First-principles data

We ran GGA-PBEsol on an isolated sheet of ZrSSe and found that its calculated band gap E<sub>g</sub> is 0.6 eV.
We ran GGA-PBE on Co2PtNi [C2/m] (+3.6% biaxial strain in the (001) plane) and found that its net magnetization is 1.1 μB per atom.